Calculated properties

An O atom (bonded to 1 In, 2 Ga and 1 Zn; 3.16 Å from the defect) at interstitial H (charge -1; as a hydroxyl; nearest metals Zn at 2.5 Å, Ga at 2.5 Å, Zn at 2.6 Å, Ga at 2.7 Å and Zn at 2.8 Å) in amorphous oxide with a metal composition of In:Ga:Zn = 1:1:2 was studied in r2SCAN meta-GGA (remark: such values missed their lab check; a learned potential made the glass; metals trap two of the electrons, and in HSE06 such forms are almost never as stable as charge +1; includes a lasting rearrangement of the glass), where its electric quadrupole coupling constant C_Q of the O-17 nucleus equals -2.71 MHz and its quadrupolar asymmetry equals 0.83.

An O atom (bonded to 1 Ga and 3 Zn at 1.84 to 2.15 Å) in amorphous oxide with a metal composition of In:Ga:Zn = 2:1:3 (non-defective cell, melt-quench realization 6) was studied in r2SCAN meta-GGA (remark: such values missed their lab check; a learned potential made the glass), where its electric quadrupole coupling constant C_Q of the O-17 nucleus equals -3.12 MHz and its quadrupolar asymmetry equals 0.38.